| compound | system | method | remark | d(O–Si) [Å] | d(O–Hf) [Å] | z − z(top heavy atom of the adsorbate-free surface) [Å] |
|---|---|---|---|---|---|---|
| SiO₂(101) (α-cristobalite, single SiOH: 4.9 nm⁻²) | O atom (in H5HfO3Si; bonded to Si and Hf) of the adsorbed product of the step Hf-O-H* + SiH3(NiPr2) → Hf-O-SiH3* + HNiPr2 (earlier: HfCl4 binds at O-H and loses Cl as HCl, then H2O replaces the grafted group's Cl with OH, releasing HCl (three times)), at a coverage of 0.61/nm² | r2SCAN+rVV10 | the product may have lower forms | 1.63 | 1.92 | 2.7 |